Computed values

| Formula | Case | Theory | Result |
|---|---|---|---|
| gas-phase protolysis Cu(dmap)2 + CH3OH → Cu(CH3O)(dmap) + Hdmap | Hdmap: 1-dimethylamino-2-propanol, dmap: 1-dimethylamino-2-propoxide | ωB97M-V//ωB97X-D3(BJ) | Eckart tunneling correction factor for the highest transition state at 100 °C 1; Eckart tunneling correction factor for the highest transition state at 200 °C 1; Eckart tunneling correction factor for the highest transition state at 300 °C 1; Eckart tunneling correction factor for the highest transition state at 400 °C 1 |
| gas-phase protolysis MoCp2Cl2 + CH3OH → Mo(CH3O)Cp2Cl + HCl | - | ωB97M-V//ωB97X-D3(BJ) | Eckart tunneling correction factor for the highest transition state at 100 °C 1; Eckart tunneling correction factor for the highest transition state at 200 °C 1; Eckart tunneling correction factor for the highest transition state at 300 °C 1; Eckart tunneling correction factor for the highest transition state at 400 °C 1 |
| addition reaction RuOF4 + N2H4 → Ru(NH2NH)(OH)F4 in the gas phase | - | ωB97M-V//ωB97X-D3(BJ) | Eckart tunneling enhancement factor at 100 °C for the highest TS of the reaction on the triplet surface 1; Eckart tunneling enhancement factor at 200 °C for the highest TS of the reaction on the triplet surface 1; Eckart tunneling enhancement factor at 300 °C for the highest TS of the reaction on the triplet surface 1; Eckart tunneling enhancement factor at 400 °C for the highest TS of the reaction on the triplet surface 1 |
| gas-phase proton-transfer reaction BCl3 + CH3C(O)OH → BCl2OC(CH3)(O) + HCl | - | ωB97M-V//ωB97X-D3(BJ) | Eckart tunneling correction factor for the highest transition state at 100 °C 1; Eckart tunneling correction factor for the highest transition state at 200 °C 1; Eckart tunneling correction factor for the highest transition state at 300 °C 1; Eckart tunneling correction factor for the highest transition state at 400 °C 1 |
| gas-phase protonolysis Ta(N(CH3)2)5 + N2H4 → Ta(N(CH3)2)4(NH2NH) + HN(CH3)2 | - | ωB97M-V//ωB97X-D3(BJ) | Eckart tunneling correction factor for the highest transition state at 100 °C 3.5; Eckart tunneling correction factor for the highest transition state at 200 °C 2.2; Eckart tunneling correction factor for the highest transition state at 300 °C 1.7; Eckart tunneling correction factor for the highest transition state at 400 °C 1.5 |
| gas-phase proton-transfer reaction Ga(C2H5)3 + CH3SH → Ga(C2H5)2(CH3S) + C2H6 | - | ωB97M-V//ωB97X-D3(BJ) | Eckart tunneling correction factor for the highest transition state at 100 °C 2.9; Eckart tunneling correction factor for the highest transition state at 200 °C 1.9; Eckart tunneling correction factor for the highest transition state at 300 °C 1.5; Eckart tunneling correction factor for the highest transition state at 400 °C 1.4 |
| gas-phase metathesis SiH2(CH3)(N(CH3)2) + Al(CH3)3 → SiH(CH3)2(N(CH3)2) + AlH(CH3)2 | - | ωB97M-V//ωB97X-D3(BJ) | Eckart tunneling correction factor for the highest transition state at 100 °C 1; Eckart tunneling correction factor for the highest transition state at 200 °C 1; Eckart tunneling correction factor for the highest transition state at 300 °C 1; Eckart tunneling correction factor for the highest transition state at 400 °C 1 |
| gas-phase proton-transfer reaction Ga(CH3)3 + HBr → Ga(CH3)2Br + CH4 | - | ωB97M-V//ωB97X-D3(BJ) | Eckart tunneling correction factor for the highest transition state at 100 °C 1.4; Eckart tunneling correction factor for the highest transition state at 200 °C 1.2; Eckart tunneling correction factor for the highest transition state at 300 °C 1.2; Eckart tunneling correction factor for the highest transition state at 400 °C 1.1 |